r2SCAN+rVV10 gives TiSnSe₃ in Pnma, orthorhombic a minimum Ti–Se interatomic distance of 2.55 Å and a minimum Sn–Se interatomic distance of 2.70 Å.
r2SCAN+U gives V(BF₄)₂ in C2/c, monoclinic an average partial charge on vanadium by Bader partitioning of 1.68 e, an average partial charge on boron by Bader partitioning of 2.52 e and an average partial charge on fluorine by Bader partitioning of -0.84 e.
DFT-r2SCAN gives La₂IrGe₂ in C2/m, monoclinic a minimum Ir–Ge interatomic distance of 2.52 Å, a minimum La–Ir interatomic distance of 2.99 Å and a minimum La–Ge interatomic distance of 3.08 Å.
DFT-r2SCAN gives the 99Ru Mössbauer spectrum of Y2ScRu in Pnma a Ru isomer shift relative to Ru metal of 0.31 mm/s, a signed quadrupole coupling constant (QCC) of Ru of 0.41 mm/s, a ruthenium electric field gradient (Vzz) of 5.31 ×10²¹ V/m² and an EFG asymmetry parameter η at the Ru site of 0.88.
r2SCAN shifted to the HSE06 gap gives BaErAgS₃ in C2/m, monoclinic a refractive index at 589 nm for light polarized almost perpendicular to the bc plane of 2.53, a refractive index (589 nm, 3° from c) of 2.58 and a refractive index nb at 589 nm of 2.62.
DFT-r2SCAN predicts that SrPdZrS₃ in P2₁/m, monoclinic has a Re εr at 633 nm wavelength of 9.7 and an optical dielectric constant (imaginary part, 633 nm) of 2.7.
r2SCAN+rVV10 gives Ba₈Pd₃Pt in R3̄m, rhombohedral a mean Ba Bader volume of 45.2 Å^3, a mean Pd Bader volume of 43.0 Å^3 and a mean Pt Bader volume of 43.7 Å^3.
DFT-r2SCAN predicts that Ce₂OsN₃ in Immm, orthorhombic has a reflectance at 450 nm of 30 %, a reflectance at 550 nm of 49 %, a reflectance at 633 nm of 59 % and a reflectance at 650 nm of 60 %.
DFT-r2SCAN gives Cs2TmLuO4 in P-3m1 a basal-plane hole effective mass of 3.9 m_0 and a mh* (∥ c) of 1.8 m_0.
r2SCAN+rVV10 predicts that Sr3SnTe4 in P4/mmm has a dE_g/dP of -39.6 meV/GPa, a computed slope of Eg versus the natural logarithm of volume of 1.53 eV, a computed change in the smallest direct energy gap per unit volumetric strain of 1.53 eV and a B of 38.5 GPa.
r2SCAN+U+rVV10 predicts that NaAg₂CuCl₅ in Cmc2₁, orthorhombic has a volume per atom of 23.3 Å^3/atom.
r2SCAN+U gives AgCr(PO4)2 in P-1 a computed band-gap energy of 0.00 eV.